Simulation summary

SnZrO4 (#88)
functional: rigid-ion Morse (force field)
volume: 11.3 Å³/atom

SnGe6S3Te4 (#8)
functional: PET-MAD-S 1.6 (machine-learned potential)
remark: doubtful: it relaxed to a cell whose proportions differ from the given one's by over 8%
lowest optical phonon at the zone centre (negative if imaginary): 29.87 cm⁻¹

AgFrF5 (#12)
functional: GGA-PBEsol
lowest optical phonon at the zone centre (negative if imaginary): 37.92 cm⁻¹

Ir2CoScB2 (#66)
functional: HSE03
volume: 11.9 Å³/atom